With r2SCAN, we obtain for the bound H–vacancy pair, with the vacancy on the Co site, in CoSi (P2_13, #198) (hydrogen with 2 Co and 1 Si in its coordination shell) a shortest hydrogen-cobalt distance of 1.60 angstrom, a shortest hydrogen-silicon distance of 2.08 angstrom and an off-center displacement of H from the vacancy at the nearest ideal Co site of 1.38 angstrom.